Computed values

We ran RPBE + transition-state theory with r²SCAN vibrations on HfAl [Cmcm] (0.2 atomic percent excess aluminum) (remark: the same calculation in r2SCAN missed its lab check on diffusion in compounds; a lower path may exist) and found that its Arrhenius activation energy at 300 °C of the net-transport (not tracer) diffusivity of Hf (along c) is 3.62 eV, its log10 of the net-transport (not tracer) diffusivity of Hf in cm²/s at 100 °C (along c) is -51.4, its log10 of the net-transport (not tracer) diffusivity of Hf in cm²/s at 300 °C (along c) is -34.6 and its log10 of the net-transport (not tracer) diffusivity of Hf in cm²/s at 400 °C (along c) is -29.9.